Simulation summary

RPBE gives NiAl [Pm-3m] (under a constant hydrostatic tension of 2 GPa, in tension along [100], other stresses relaxed, stress and strain counted from the hydrostatic state) a true stress at 15% elongation of 7.44 GPa, a true stress at 17.5% elongation of 8.52 GPa, a true stress at 20% elongation of 9.55 GPa, a true stress at 22.5% elongation of 10.7 GPa, a true stress at 25% elongation of 12.2 GPa and a true stress at 27.5% elongation of 14.1 GPa. r²SCAN gives CoAl [Pm-3m] (in tension along [100], other stresses relaxed) (remark: run without spin, though a magnetic state lies lower at the highest stress; past the first instability in r2SCAN) a true stress at 42.5% elongation of 39.5 GPa, a true stress at 45% elongation of 41.7 GPa, a true stress at 47.5% elongation of 43.4 GPa, a true stress at 50% elongation of 45.0 GPa, a true stress at 52.5% elongation of 46.3 GPa and a true stress at 55% elongation of 47.2 GPa.